Calculated properties

compound	space group	case	functional	result
HfSiO4	I41/amd	La on Si's site	DD-RSH-CAM	shortest La–O bond length, q = 0 2.10 angstrom; La dopant offset from the lattice site at q = 0 0.65 angstrom; shortest La–O bond length, q = -1 2.14 angstrom; La dopant offset from the lattice site at q = -1 0.59 angstrom
cuprite Cu$_{2}$O	-	La atom occupying a Cu lattice site	r2SCAN	shortest La–O bond length, q = +2 2.27 angstrom; La dopant offset from the lattice site at q = +2 0.91 angstrom